First-principles data

vdW-DF2 gives HfZrGeSiO₈ [Pm] (remark: doubtful: the cell and its end members may not have kept one structure) an energy of mixing from Hf2GeSiO8 and Zr2GeSiO8 in the Pm structure of 0.477 meV/atom.